Simulation summary

- Cu₂NiAu₃Ag₃In₆ in No. 146: PET-OMat-S (machine-learned potential) enthalpy of formation -0.06 eV atom⁻¹
- Ba₂HfS₂Se₂ in No. 139: PBEsol average volume per atom 28.0 Å3/atom